Calculated properties

SnCd2SeS3 [P1] by PET-OMAD-S (machine-learned potential) -> compression modulus 29 GPa
BiInTi6 [Pm-3], neutral Bi-site vacancy, periodic cell with 32 atoms by DFT (r2SCAN) -> average nearest-neighbor outward relaxation at the defect site -0.057 Å, maximum host-atom displacement 0.058 Å